When trigonal SrRuFeO₆ [P3̄1c, No. 163] (-3% biaxial strain in the (0001) plane) is calculated with HSE06, the net spin moment is 0.7 μB per atom.